Simulation summary

[optB86b-vdW on r2SCAN geometries] cubic C1 Ti1 in Fm-3m, Ti-site Re (Re_Ti) (remark: not checked against measurements): Re impurity formation energy, referenced to bulk Re and bulk Ti = 1.87 eV
[rev-vdW-DF2 on r2SCAN+rVV10 geometries] vitreous Ga2O3, one Ne atom, most favorable site in one cell, center to nearest glass atom 2.45 Å before insertion, shortest contact after insertion 2.57 Å for Ne–O (remark: not checked against measurements; a learned potential made the glass): incorporation energy E_inc (free-gas reference, negative means bound) = 0.26 eV